DFT results

formula & symmetry & case & theory & remark & ΔE$_{sub}$ [eV] \\
\hline
Mg$_6$HgSn & #123 & point defect As$_\text{Sn}$, 1 in 4 & PET-MAD-S 1.6 (machine-learned potential) & - & -0.2 \\
In$_2$GaSb$_3$ & #156 & point defect Hf$_\text{In}$ (site 2 of 2), 1 in 8 & DFT-r2SCAN & - & 1.2 \\
Si2CO2 & - & Ga substituting for Si in a sheet, 1 in 8 & SevenNet-l3i5 (machine-learned potential) & - & 1.0 \\
Be$_8$Cu$_2$MgCd & #115 & point defect Au$_\text{Cu}$, 1 in 8 & DFT-r2SCAN & doubtful: it includes the strain energy of another functional's geometry & -0.4 \\